Simulation summary

compound	space group	case	theory	remark	result
W<sub>3</sub>Mn<sub>20</sub>C<sub>6</sub>	R-3m, #166	-	r2SCAN	-	mean atomic volume 10.8 Å^3/atom
LiSr2Tl3	Cm	-	r2SCAN	-	net magnetic moment μ 0.00 μ_B/atom
Pr<sub>3</sub>Pd<sub>2</sub>PtAl<sub>3</sub>	P-62m, #189	-	r2SCAN	-	shear modulus G 35 GPa; modulus of elasticity in tension 93 GPa
Y<sub>4</sub>BSe<sub>3</sub>	R-3m, #166	-	r2SCAN	the magnetic order is undecided	net magnetic moment μ 0.00 μ_B/atom
InGaTe<sub>3</sub>	Cc, #9	-	HSE06	-	formation energy -0.43 eV/atom
Cd<sub>2</sub>SnSiP<sub>4</sub>	I-4, #82	-	HSE06	-	theoretical energy band gap 2.04 eV
NbVInC	P-3m1, #164	(0001) slab	PBEsol	-	surface energy γ 1.88 J m⁻²
TiP-type HfP	P6<sub>3</sub>/mmc, #194	(10-10) slab	r2SCAN	-	surface energy γ 1.45 J m⁻²
TlCoF<sub>5</sub>	C2/c, #15	-	r2SCAN	-	formation energy -2.09 eV/atom
Mg<sub>2</sub>CdO<sub>3</sub>	P-3m1, #164	-	strained cells' levels (r2SCAN, without spin-orbit coupling)	-	deformation potential Ξ of the conduction band 4.1 eV
InZr<sub>3</sub>N<sub>2</sub>	P6<sub>3</sub>/mmc, #194	-	r2SCAN	-	superconducting gap variation across the Fermi surface (r2SCAN, SOC-corrected where applicable) 63 %; London magnetic penetration depth of the defect-free crystal (r2SCAN plus any SOC correction) 96 nm; clean-limit coherence length (r2SCAN, with any SOC correction) 36 nm; λ<sub>ep</sub>⟨(ħω)²⟩ in r²SCAN, including any correction for spin–orbit coupling 730 meV²; logarithmic average phonon frequency ω<sub>log</sub> in r2SCAN, including any spin-orbit correction 24.2 meV
Er3CSe2	Immm	-	r2SCAN	-	shear modulus G 68 GPa; modulus of elasticity in tension 165 GPa
Bi<sub>4</sub>As<sub>2</sub>S<sub>3</sub>	P-3m1, #164	-	r2SCAN+rVV10	-	bulk modulus B 44 GPa
kesterite Cu2GeS4Zn	-	-	Boltzmann equation in r2SCAN+rVV10	-	relative coherence contribution to the lattice thermal conductivity at 300 K (BTE, r2SCAN) 1.44 %; κ<sub>L</sub>,max/κ<sub>L</sub>,min at 300 K (r2SCAN, BTE) 1.02; minimum over directions of the lattice thermal conductivity κ<sub>l</sub> at 300 K from r2SCAN Boltzmann transport 9.21 W/m-K; average phonon linewidth-to-frequency ratio at 300 K from the Boltzmann transport equation with r2SCAN 2.35 %; BTE-calculated mean phonon thermal conductivity κ<sub>ph</sub> at 300 K using the r²SCAN functional 9.30 W/m-K
Zr<sub>8</sub>O<sub>3</sub>N<sub>2</sub>	R-3m, #166	-	r2SCAN	-	ρ(300 K) for 8 nm × 8 nm wire from r2SCAN 105.0 micro-ohm cm
YCu<sub>2</sub>ScTe<sub>4</sub>	P2/m, #10	-	HSE06	-	theoretical minimum direct energy gap 1.15 eV
LuAsO<sub>4</sub>	I4<sub>1</sub>/amd, #141	-	an optimally tuned hybrid (PBE-based, with a spin-orbit correction)	-	theoretical band gap indirectness (E<sub>dir</sub> − E<sub>g</sub>) from the optimally tuned hybrid 0.00 eV
CaHg<sub>2</sub>Te<sub>3</sub>	Cc, #9	-	HSE06	-	theoretical minimum direct energy gap 1.23 eV; theoretical band-gap energy (incl. SOC) 1.00 eV
Cu<sub>6</sub>ZnFe<sub>2</sub>Sn<sub>3</sub>S<sub>12</sub>	I-4, #82	(114) slab	r2SCAN	may be polar	surface energy γ 0.47 J m⁻²
RbBaMn<sub>4</sub>As<sub>4</sub>	P4/mmm, #123	-	r2SCAN	-	mean atomic volume 24.0 Å^3/atom
Rh<sub>2</sub>Ge	Pnma, #62	-	r2SCAN	-	formation energy -0.47 eV/atom
Fe<sub>14</sub>O<sub>15</sub>	P-1, #2	-	Boltzmann equation in r2SCAN+U	-	mode-averaged phonon linewidth normalized by frequency at 300 K in r2SCAN with a Hubbard U correction 3.2 %
Cs<sub>2</sub>LiLa(BO<sub>3</sub>)<sub>2</sub>	Pbcm, #57	-	r2SCAN	-	D<sub>calc</sub> 4.59 g cm⁻³; E<sub>hull</sub> (compound itself excluded from the hull) -43 meV per atom; cohesive energy 5.74 eV/atom
Tl<sub>2</sub>TiO<sub>3</sub>	Pnma, #62	-	Boltzmann equation in r2SCAN	-	relative coherence contribution to the lattice thermal conductivity at 300 K (BTE, r2SCAN) 24.00 %; κ<sub>L</sub>,max/κ<sub>L</sub>,min at 300 K (r2SCAN, BTE) 1.83; minimum over directions of the lattice thermal conductivity κ<sub>l</sub> at 300 K from r2SCAN Boltzmann transport 0.82 W/m-K; average phonon linewidth-to-frequency ratio at 300 K from the Boltzmann transport equation with r2SCAN 6.10 %; Tr(κ<sub>L</sub>)/3 (r2SCAN, T = 300 K) 1.04 W/m-K
MgAl2Si2	P-3m1	-	Meep, on r2SCAN	-	contrast for dense lines and spaces on the mask 92.1 %; best focus (BF) difference between two pitches on the photomask 17.0 nm
Ba2Hf7O16	R-3	-	HSE06	-	formation energy -3.53 eV/atom
Lu<sub>2</sub>Co<sub>3</sub>B<sub>6</sub>	Cmmm, #65	-	r2SCAN	-	largest local moment 1.20 μB; magnetization 0.00 T; abs((N_↑ − N_↓)/(N_↑ + N_↓)) at E<sub>F</sub> 0.00 %; energy gain of the FM state over the most stable alternative spin configuration -49 meV per magnetic atom
Na<sub>5</sub>Ca<sub>2</sub>	R-3m, #166	-	r2SCAN	-	ρλ figure of merit 19.4 10⁻¹⁶ Ω m²; ρ<sub>0λ</sub> along the optimal transport axis 18.1 10⁻¹⁶ Ω m²; worst-axis ρλ product 20.0 10⁻¹⁶ Ω m²; transport spin polarization (negative if minority spins dominate) -10 %
LiGe2Te3	Pnma	-	r2SCAN+rVV10	-	D<sub>calc</sub> 5.55 g cm⁻³; E<sub>hull</sub> (compound itself excluded from the hull) 45 meV per atom; cohesive energy 3.18 eV/atom; N(E<sub>F</sub>) 0.20 per eV per atom
Mg<sub>3</sub>SeS<sub>2</sub>	P-3m1, #164	-	PBE0	-	formation energy -1.53 eV/atom
Ac3Pt8Au	R3m	(11-26) surface	r2SCAN	-	surface energy γ 1.32 J m⁻²
Ti3Ni4Al2	P-3m1	(01-13) surface, no spin	r2SCAN	-	surface energy γ 2.09 J m⁻²